Computed values

According to r2SCAN, the C–Si complex (C_N–Si_Al) in AlN (charge 0, Cs symmetry, atom: the defect's Si, with 1 C and 3 N as neighbours) has an ω_E (stiffest axis, all other atoms clamped) of 588 cm^-1, a ν̃_E (intermediate-stiffness axis, all other atoms fixed) of 512 cm^-1 and a lowest vibrational wavenumber from the single-atom partial Hessian (all other atoms frozen) of 505 cm^-1. At the HSE06-D3(BJ)//r²SCAN+rVV10 level, the reaction SbH3(g) → SbH2* + H* (dissociative adsorption; SbH2 goes to the Ge atom and H to the Sn atom) at the two atoms of one dimer (bare Ge and bare Sn) on 2×1 reconstruction of the clean Ge(001) surface (2.56 nm² surface cell) (remark: not checked against measurements) shows a pre-reaction adsorption energy, negative when bound of -1.06 eV and a reaction energy ΔE, separated reactants → product of -1.75 eV. At the DD-PBE0 on HSE06 geometries level, the Au–Sb complex (Au_Si–Sb_Si) in Si (charge 0, spin 1, about C3v symmetry, nucleus: Si with 4 Si at 2.36 Å, 5.9 Å from the atom with the most spin, mean of 6 alike) (remark: the ground state is unsure; the isotropic part lacks core polarization) shows an isotropic HFCC of ²⁹Si of -11.3 MHz and an anisotropic ²⁹Si hyperfine constant b (A∥ = a + 2b) of -2.23 MHz. According to HSE06, Hf on the Ge site (Hf_Ge) in α-quartz GeO2 [P3121] (+1 charge state, S = 1/2, symmetry close to C1) has an integrated spin density summed over all Ge sites of -0.01 electrons, an integrated spin density summed over all Hf sites of -0.02 electrons and an integrated spin density summed over all O sites of 1.03 electrons. At the RPBE//rev-vdW-DF2 level, the reaction RuCp2* → Ru(Cp)* + (Cp)* on Ru(10-15) precovered with 1.8 (Cp) per nm² (surface cell area 1.69 nm²) (remark: an adsorbate's ring lies on the surface, and has nearly left its metal; the reactant is unbound in this method, so this means little) shows an intrinsic activation energy of the surface step, from the adsorbed reactant of 0.09 eV. According to B3LYP-D4/C-PCM, the first transition state in the aqueous cleavage of the Ge-O bond of Ge(OH)3-OSiH3 (a cluster model of SiGe's oxide) by HF (2 further explicit waters, etchant at 1 mol/L, associative path; at this point: Ge-F forms and H transfer) has a d(Ge–O) for the bond to the leaving group of 1.786 angstrom, a magnitude of the imaginary vibrational frequency of 153 cm^-1, a Ge···F distance for the bond being formed of 2.401 angstrom and an angle θ between the incipient bond and the bond to the leaving group (LG) of 176 °. At the rev-vdW-DF2 level, CH adsorbed on an aluminum-terminated Al3Ti(110) slab precovered with 10.7 carbon atoms per nm² (surface cell area 1.4 nm²) (remark: the surface itself rearranges; the layer rearranges into a lower form than its reference; an adsorbed state may be short-lived; the layer has a lower arrangement that the search missed; may include a further rebuilding of the surface) shows an adsorbate-induced work function change of -0.14 eV and an ω_max of the adsorbate (harmonic) of 2975 cm^-1. At the r²SCAN+rVV10 level, boron-doped TiO2 in the rutile phase (3 B replacing Ti, 1 B interstitial, 12-f.u. cell) (relaxed to zero stress, lowest-energy configuration sampled, SG P1) (remark: not checked against measurements; the rutile cell is partly reconstructed; the rutile cell can't hold a distortion that may lower it) shows a ⟨Ti–X⟩ bond length of 1.929 angstrom, a minimum Ti bond distance d_min of 1.767 angstrom, an effective coordination number (ECN) of titanium of 5.3, a largest titanium shift from the ideal position of 0.23 angstrom, a ⟨B–X⟩ bond length of 1.405 angstrom and a minimum B bond distance d_min of 1.347 angstrom.